Calculated properties

According to band alignment in G0W0 (on r²SCAN's bands), the (001) surface of ZrOTe in P4/nmm has an ionisation energy of the most stable surface (G₀W₀) of 6.12 eV and a G0W0 electron affinity of 4.61 eV.
At the band alignment in G0W0 (on r²SCAN's bands) level, the (001) surface of Al2Te3 in Pmmn shows an ionisation energy of the most stable surface (G₀W₀) of 5.58 eV and a G0W0 electron affinity of 3.85 eV.
According to band alignment in G0W0 (on r²SCAN's bands), the (100) surface of Na2UTe2O10 in C2/m, #12 has an ionisation energy of the most stable surface (G₀W₀) of 6.70 eV and a G0W0 electron affinity of 2.20 eV.
At the band alignment in G0W0 (on r²SCAN's bands) level, the (31-1) surface of Ca2Ti3O8 in C2/m, #12 shows an ionisation energy of the most stable surface (G₀W₀) of 7.83 eV and a G0W0 electron affinity of 2.94 eV.